Computed values

rock-salt RbF (Fm-3m) | B3LYP | Debye temperature: 225 K [experiment: Debye temperature = 222 K (rocksalt, from elastic constants, zero-temperature value from experimental elastic constants)]